Calculated properties

| formula | symmetry | system | method | remark | result |
|---|---|---|---|---|---|
| gas-phase ion-pair formation e⁻ + ScH(tBu)2 → Sc(tBu)2⁺ (rearranged) + H⁻ + e⁻ | - | - | PBE0-D3(BJ)//ωB97X-D3(BJ) | not checked against measurements | minimum energy thermochemically required for the reaction at 0 K 7.29 eV |
| single Hf atom adsorbed at an A-type, square-microfaceted step of Ir(111) | - | - | RPBE | the same calculation in r2SCAN+rVV10 missed its lab check on barriers | energy barrier for adatom hops across the upper terrace 0.421 eV; barrier to adatom hopping along the ascending step edge, on the lower terrace side 0.647 eV; step-edge crossing barrier for a downward hop, referenced to the adatom at the upper edge 0.870 eV; ES barrier for descent by hopping, E_saddle(step) − E_saddle(terrace) 0.594 eV; step-edge exchange barrier for downward transport, referenced to the adatom at the upper edge 0.690 eV; EES (exchange), descent saddle relative to terrace saddle 0.414 eV |
| β-ZrF4(100) | - | reaction Zr(en)* + 4 F* → Zr vacancy + ZrF4(en)(g) (en = ethylenediamine) at a top Zr atom (originally bonded to 6 F), 1.54 nm² cell | RPBE//r2SCAN+rVV10 | not checked against measurements | E_des of the etch product 0.66 eV |
| interstitial O atom close to the interface between SiO2 and 4H-SiC(11-20) | - | 1.1 Å into the 4H-SiC from interface 2, bonded to 2 Si at charge 0, bonded to 2 Si at charge -2 | HSE06 hybrid DFT | one site in one model; its rebonding leaves an atom further out short of a bond; its depth differs with its charge; this method missed its lab check | isotropic C-13 HFC of the atom with the most spin, q = -1 99.9 MHz |
| Ta | Im-3m | interstitial N, most stable site, N next to 6 Ta, N taken from N2 gas | PBEsol on rescaled r2SCAN geometries | the same calculation in r2SCAN missed its lab check on heats of solution | E_sol (no ZPE) -2.76 eV; zero-point-corrected dissolution energy (zero-point term from r²SCAN) -2.74 eV |
| amorphous Ga-Zn oxide (Ga:Zn = 1:2) | - | O atom (neighbours Ga at 1.84 Å (which has 4 O), Zn at 1.89 Å (4 O), Ga at 1.90 Å (4 O); 2.04 Å from the defect) at an O vacancy (charge +2; the missing O was bonded to 1 Ga and 2 Zn; nearest metals Zn at 1.9 Å, Ga at 2.2 Å, Zn at 2.6 Å, Ga at 3.2 Å and Ga at 3.9 Å) | HSE06 ΔSCF on r2SCAN geometries | not checked against measurements; a learned potential made the glass; includes a lasting rearrangement of the glass; without the cell's charged background, about 0.2 eV higher per unit of positive charge | O 1s BE shift vs. mean O BE of the defect-free film 1.25 eV |
| rhombohedral Bi2Te3 | R-3m | interstitial Co | r2SCAN+rVV10 with HSE06 band edges | a lower state may be missing; a further charge may be stable; this method missed its lab check | q_min (lowest stable charge state) 0.00 e |
| heavily sulfur-doped GaSb (F-43m, 1.1×10²¹ dopant atoms/cm³ on 6.25% of the antimony sites) | - | periodic array of neutral dopants, at the undoped r2SCAN+rVV10 lattice, no spin-orbit coupling | r2SCAN meta-GGA | not checked against measurements | electron–dopant scattering potential (rms matrix element × cell volume) for states 1.03 Å⁻¹ apart and 0.17 eV from the band edge 98 eV Å³ |
| rocksalt zirconium(III) nitride | - | fluorine on the nitrogen site neighboring a nitrogen-site vacancy, in the lowest form on its migration path | DFT (PBEsol) | not checked against measurements | V_rel 3.7 Å3 |
| Be-Zr co-doped wurtzite AlN with 4.17% Be and 4.17% Zr on the cation sites | - | stress-free, one quasi-random Al44Be2Zr2N48 cell, uniform polarization reversal through the layered hexagonal structure | r2SCAN+rVV10 | - | mean distance moved by the anions relative to the cations 1.163 Å; effective charge of an anion over its travel -2.97 e |
| non-crystalline In–Ga–Zn oxide with [In]:[Ga]:[Zn] = 1:1:2 | - | In atom (bonded to 5 O and 1 H; to 6 O without the defect; 1.87 Å from the defect) at interstitial H (charge -1; as H on metal; nearest metals Zn at 1.6 Å, In at 1.9 Å, Ga at 2.5 Å, Ga at 3.0 Å and Ga at 3.4 Å) | r2SCAN meta-GGA | such values missed their lab check, which had only other elements; a learned potential made the glass; usually not the lowest form at this charge; includes a lasting rearrangement of the glass | ¹¹⁵In nuclear quadrupole coupling constant (C_Q) -192 MHz; EFG tensor asymmetry 0.67 |
| a-Ga-Zn-O (cation ratio Ga:Zn = 5:1) | - | O atom (of a hydroxyl; neighbours Ga at 1.83 Å (which has 4 O), Ga at 2.06 Å (5 O); H at 0.973 Å; 0.97 Å from the defect) at interstitial H (charge +1; as a hydroxyl; nearest metals Ga at 2.4 Å, Zn at 2.6 Å, Ga at 2.6 Å, Zn at 3.1 Å and Ga at 3.1 Å) | r2SCAN meta-GGA | such values missed their lab check; a learned potential made the glass; includes a lasting rearrangement of the glass; the sign means little, as η is near 1 | ¹⁷O C_Q 6.75 MHz; EFG tensor asymmetry 0.95 |
| monoclinic hafnium dioxide | P21/c, #14 | barium on the hafnium site neighboring niobium on the hafnium site, charge 0, spin 1/2, about C1 symmetry, nucleus: Hf with 7 O at 1.97 to 2.46 Å, 2.26 Å from the atom with the most spin | PBEsol on HSE06 geometries | this charge is never the stable one; the isotropic part lacks core polarization | isotropic hyperfine coupling constant of ¹⁷⁷Hf -16.3 MHz; ¹⁷⁷Hf anisotropic hyperfine parameter b (A∥ = a + 2b) -0.38 MHz |
| Si(CH3)2F-OSiH3 + H2O reaction (aqueous, H3PO4-assisted, Si-O cleavage, low-k OSG cluster model) | - | 3 further explicit waters, etchant at 1 mol/L, associative path | ωB97M-V/C-PCM//B3LYP-D4 | this method missed its lab check; the change with temperature is unreliable | log₁₀(k_TST/s⁻¹) per bond (80 °C, [etchant] = 1 M) -2.5; log₁₀(k_TST/s⁻¹) per bond (160 °C, [etchant] = 1 M) -1.6 |
| a Si dangling bond (backed by two N and one O) with Sb in place of the Si near the interface of Si4O5N2 on Si(001) | - | 4.1 Å into the amorphous Si4O5N2 from interface 1 | HISS | one site in one model; one charge is only metastable; includes a wider rearrangement of the stack; the same calculation in HSE06 missed its lab check | trap energy ET − EV for the 0/-1 transition, referenced to the Si valence band 1.61 eV |
| elementary reaction SiH3Cl* → SiH2Cl* + H* on Si-terminated WSi2(112) (tetragonal phase) at a preadsorbed Si coverage of 14.5 nm⁻² | - | 1.24 nm² cell | harmonic transition-state theory on r2SCAN+rVV10//rev-vdW-DF2 | the same calculation in rev-vdW-DF2 missed its lab check on clean surfaces' barriers; the surface itself rearranges; the layer rearranges into a lower form than its reference; the search may have missed a lower arrangement of the layer | log10 of the reaction probability per incident gas molecule at 300 °C -1.4 |
| first intermediate in the aqueous cleavage of the Si-Si bond of SiH2-Si on an edge of a ten-atom cage cut from silicon and capped with H, as on a (100) face (a cluster model of silicon) by F⁻ with NH4⁺ | - | 3 further explicit waters, etchant at 1 mol/L, its parts already together, associative path; at this point: adduct | B3LYP-D4/C-PCM | - | Si–Si distance to the leaving group 2.353 Å; Si–F distance to the incoming group 1.981 Å; angle θ between the newly formed bond and the bond to the leaving group (LG) 87 ° |
| partially F-substituted Ge(100)-(2×1) with one OH and one H per dimer and all OH on the same side of the row, 1.6 OH nm⁻² exchanged for F | - | 1.28 nm² cell | r2SCAN+rVV10 | from a provisional projection | mean F-Ge ICOHP for added F bonded to 1 Ge -6.70 eV; mean F-Ge bond order (ICOBI) for added F bonded to 1 Ge 0.66 |
| MgAl2O4 spinel | Fd-3m | K on Al's site | DD-RSH-CAM | - | nearest-neighbour distance dNN of K (neighbour: O), charge +2 2.26 Å; K dopant offset from the lattice site at q = +2 0.19 Å; nearest-neighbour distance dNN of K (neighbour: O), charge +1 2.25 Å; K dopant offset from the lattice site at q = +1 0.19 Å; nearest-neighbour distance dNN of K (neighbour: O), charge 0 2.26 Å; K dopant offset from the lattice site at q = 0 0.17 Å |
| non-crystalline In–Ga–Zn oxide with [In]:[Ga]:[Zn] = 4:1:1 | - | O atom (bonded to 4 In at 2.08 to 2.39 Å), defect-free, quenched sample 6 | r2SCAN meta-GGA | such values missed their lab check; a learned potential made the glass; the sign means little, as η is near 1 | ¹⁷O C_Q -3.20 MHz; EFG tensor asymmetry 0.98 |
| wurtzite AlN doped with Si (6.25% of cation sites), charge-compensated by cation vacancies (2.08% of cation sites) | - | (0001) film at +3% biaxial strain, one quasi-random Al44Si3N48 cell, uniform polarization reversal through the layered hexagonal structure | DFT-LDA | the same calculation in r2SCAN+rVV10 missed its lab check; real films switch at far lower fields | intrinsic coercive field from the maximum slope of the switching path, forward 20.2 MV/cm; intrinsic coercive field from the maximum slope of the switching path, backward 20.3 MV/cm |
| the reaction 5 Mo((CH3)3CN)2(N(CH3)2)2(g) + 3/2 Si2H6(g) → Mo5Si3(s) + 10 CH3C(CH2)CH3(g) + 20 HCN(g) + 59/2 H2(g) | - | - | rev-vdW-DF2 | this method missed its lab check, putting depositions too far uphill | reaction energy (electronic) 40.73 eV; free energy change of the reaction at 200 °C, 1 bar of each gas -2.35 eV; free energy change of the reaction at 300 °C, 1 bar of each gas -9.76 eV; free energy change of the reaction at 400 °C, 1 bar of each gas -17.23 eV |
| TiO2 | P42/mnm | (110) surface, rutile-type structure, 16.3 Å slab, relaxed in the 1×1 cell, cut between atomic planes 0.71 Å apart, with O outermost on both sides, for the O atom 1.11 Å below the outermost atom | r2SCAN meta-GGA | may depend on the slab's thickness | outward relaxation relative to the bulk-terminated position 0.15 Å; displacement parallel to the surface from the ideal bulk site 0.04 Å; q_Bader -1.20 e; d_min(O-Ti) 1.938 Å |
| a-Ga-Zn-O (cation ratio Ga:Zn = 2:1) | - | O atom (neighbours Ga at 1.82 Å (which has 4 O), Zn at 1.87 Å (4 O), Zn at 2.02 Å (4 O); 3.33 Å from the defect) at an O vacancy holding one H (charge -1; as H on metal; the missing O was bonded to 3 Ga; nearest metals Ga at 1.2 Å, Ga at 1.8 Å, Ga at 2.8 Å, Ga at 2.9 Å and Zn at 3.5 Å) | LAK ΔSCF on r2SCAN geometries | not checked against measurements; a learned potential made the glass; metals trap two of the electrons; without the cell's charged background, about 0.2 eV higher per unit of positive charge | O 1s BE shift vs. mean O BE of the defect-free film -0.77 eV |
| a-In-Ga-O (cation ratio In:Ga = 1:2) | - | In atom (bonded to 5 O; 2.93 Å from the defect) at an O vacancy (charge +2; the missing O was bonded to 1 In and 2 Ga; nearest metals Ga at 2.1 Å, Ga at 2.2 Å, In at 2.9 Å, In at 3.3 Å and Ga at 3.4 Å) | r2SCAN meta-GGA | not checked against measurements; a learned potential made the glass; without the cell's charged background, about 0.2 eV higher per unit of positive charge; with the core hole its sign may differ | In 1s binding energy shift in the initial-state approximation, relative to the In mean in the pristine film 0.56 eV; In 1s binding energy shift without final-state effects, relative to the same atom in the absence of the defect 0.62 eV |
| Ga dangling bond (backed by three As) with Ge in place of the Ga near the interface of Al2O3 on In0.5Ga0.5As(110) | - | 0.8 Å into the In0.5Ga0.5As from interface 2, the lower (110) face of In0.5Ga0.5As against Al2O3 | HISS | one site in one model; a hybrid's energy for a metal is a doubtful reference; not checked against measurements | passivation reaction energy (negative if exothermic) exchanging atoms with Ge and α-Ga (Fermi level at mid-gap of In0.5Ga0.5As) 1.26 eV |
| non-crystalline In–Ga–Zn oxide with [In]:[Ga]:[Zn] = 2:3:1 | - | O atom (bonded to 1 In and 2 Ga; 2.74 Å from the defect) (the lower in coupling of 2 such) at interstitial H (charge -1; as H on metal; nearest metals In at 1.9 Å, In at 2.0 Å, Ga at 3.0 Å, Ga at 3.2 Å and In at 3.4 Å) | HSE06 on r2SCAN geometries | such values missed their lab check; a learned potential made the glass; the structure isn't a minimum in HSE06; usually not the lowest form at this charge | ¹⁷O C_Q 3.85 MHz |
| hydroxylated α-Al2O3(0001) (15.3 bridging OH/nm²) | - | ordered monolayer of the silanetriol C11H27NO3Si (O-H* + R-Si(OH)3 → O-Si(OH)2R* + H2O, R = 11-aminoundecyl), 3.41 molecules per nm², 2 per cell | rev-vdW-DF2 | this kind of calculation missed its lab check; such changes were mostly too negative; the silanes aren't cross-linked | surface-dipole contribution to the work function change on coating (vacuum-level step, no band bending) 1.00 eV |
| polar o-HfO2 with 6.25% of the cations replaced by Y and 1.56% of the O sites left vacant as compensation | - | (111) film at 0% biaxial strain, one quasi-random Hf30Y2O63 cell, uniform polarization reversal with the polar and spacer layers swapping roles | HSE06 on r2SCAN+rVV10 geometries | not checked against measurements | switching barrier Eb 61.5 meV per formula unit |
| zincblende indium monophosphide | - | nitrogen on the phosphorus site neighboring a hydrogen interstitial defect, charge 0, spin 1/2, about C3v symmetry, nucleus: P with 4 In at 2.56 to 2.59 Å, 4.92 Å from the atom with the most spin, mean of 6 alike | HSE06 hybrid DFT | the isotropic part lacks core polarization | weakest principal phosphorus-31 hyperfine coupling 4.52 MHz; ³¹P A-tensor principal component of second-largest magnitude 4.56 MHz; ³¹P principal hyperfine coupling constant (largest in magnitude) 9.75 MHz |
| platinum dialuminide | Fm-3m, #225 | free-standing 1.15 nm diameter [100] nanowire, 36 atoms per repeat, as Al24Pt12, 300 K, current along the wire | PBEsol on rescaled r2SCAN geometries | not checked against measurements; partly reconstructed from the ideal cut | ballistic conductance 5.92 G₀; Sharvin conductance per unit cross section GSh/A 0.440 ×10¹⁵ S/m²; ballistic conductance per area normalized to the bulk value 0.477; bulk-normalized conductivity (CRTA, same τ as bulk) 0.244 |
| CH3OH on (CH3)3CN/Mo(321) at a precoverage of 3.0 (CH3)3CN/nm² | - | 1.67 nm² cell | optB88-vdW//rev-vdW-DF2 | the same calculation in rev-vdW-DF2 missed its lab check on clean surfaces; the layer has a lower arrangement that the search missed; the search may have missed a lower arrangement of the layer | adsorption energy, with more negative values meaning stronger binding -0.95 eV |